First-principles data

crystal & system & functional & result \\
\hline
second intermediate in the aqueous cleavage of the Si-N bond of SiF2-NH in the ring SiF2NH(SiH2NH)2 (a cluster model of silicon nitride) by F⁻ & 3 further explicit waters, etchant at 1 mol/L, associative path; at this point: adduct & ωB97M-V/SMD//B3LYP-D4 & Si-N Wiberg bond order (bond to the leaving group) 0.38; intrinsic atomic orbital charge on the central Si 1.91 e; intrinsic atomic orbital charge on the leaving N -0.96 e; Si-O Wiberg bond order (new bond) 0.76 \\
second transition state of attack by aqueous HF with H3O⁺ on the SiCN model cluster Si(NH2)3-NHCH3 (Si–N cleavage pathway) & 3 further explicit waters, etchant at 1 mol/L, its parts already together, associative path; at this point: 3 H transfers & ωB97M-V/SMD//B3LYP-D4 & Si-N Wiberg bond order (bond to the leaving group) 0.49; intrinsic atomic orbital charge on the central Si 1.73 e; intrinsic atomic orbital charge on the leaving N -0.64 e \\